[HSE06] GaAl7N8 in Cm, Ru on Ga's site, an ordered alloy, with the pure elements as reservoirs (remark: a hybrid suits this metal reservoir poorly; not checked against measurements): ΔEf(q = -2) with the Fermi energy at the VBM = 12.15 eV
[r2SCAN+rVV10 with HSE06 band edges + a hydrogenic model with r2SCAN's band mass] ordered In0.75Al0.25As in #215, carbon-for-arsenic substitution (C_{As}), ordered phase of the alloy, optimal growth conditions for incorporation, chemical potentials of 0 eV (C) and -0.72 eV (As) relative to their elemental references (remark: not checked against measurements): ΔEf(q = 0) with the Fermi energy at the VBM = 2.72 eV
[r2SCAN with HSE06 band edges] zinc blende BP in #216, arsenic-for-phosphorus substitution (As_{P}), under the most favourable growth conditions for the dopant, Δμ_As = 0 eV and Δμ_P = -0.7 eV relative to the elemental phases (remark: not checked against measurements): ΔEf(q = 0) with the Fermi energy at the VBM = 0.17 eV, formation energy with the Fermi level at midgap = 0.17 eV
[r2SCAN with HSE06 band edges] zinc blende Ge0.5Si0.5 in #216, lanthanum-for-silicon substitution (La_{Si}), under the most favourable growth conditions for the dopant, Δμ_La = -2.26 eV and Δμ_Si = 0 eV relative to the elemental phases (remark: not converged with the cell's size; the defect may not keep this charge in a larger cell; not checked against measurements): ΔEf(q = -2) with the Fermi energy at the VBM = 6.48 eV
[r2SCAN with HSE06 band edges] wurtzite GaN in #186, potassium-for-gallium substitution (K_{Ga}), under the most favourable growth conditions for the dopant, Δμ_K = -0.18 eV and Δμ_Ga = -0.27 eV relative to the elemental phases (remark: not converged with the cell's size; not checked against measurements): ΔEf(q = +1) with the Fermi energy at the VBM = 5.89 eV, ΔEf(q = 0) with the Fermi energy at the VBM = 6.77 eV, ΔEf(q = -2) with the Fermi energy at the VBM = 9.72 eV
[r2SCAN with HSE06 band edges] ZnInGaO4 in #160, antimony-for-indium substitution (Sb_{In}), under the most favourable growth conditions for the dopant, Δμ_Sb = -0.29 eV and Δμ_In = -1.38 eV relative to the elemental phases (remark: not checked against measurements): ΔEf(q = +2) with the Fermi energy at the VBM = -4.51 eV, formation energy with the Fermi level at midgap = -1.48 eV
[r2SCAN with HSE06 band edges] zinc-blende GaP in F-43m, interstitial Ta, in the growth that favours it most, with chemical potentials relative to the elements of -1 eV for Ta (remark: a lower state may be missing; not checked against measurements): ΔEf(q = +2) with the Fermi energy at the VBM = 3.17 eV, ΔEf(q = +1) with the Fermi energy at the VBM = 4.11 eV, ΔEf(q = 0) with the Fermi energy at the VBM = 5.52 eV, ΔEf(q = -1) with the Fermi energy at the VBM = 7.38 eV, formation energy with the Fermi level at midgap = 5.24 eV
[r2SCAN+rVV10 with HSE06 band edges] rhombohedral Bi2Te3 in R-3m, Cu on Bi's site, in the growth that favours it most, with chemical potentials relative to the elements of -0.14 eV for Cu and -0.67 eV for Bi (remark: not checked against measurements): ΔEf(q = -2) with the Fermi energy at the VBM = 1.41 eV, ΔEf(q = -4) with the Fermi energy at the VBM = 3.92 eV, formation energy with the Fermi level at midgap = 0.57 eV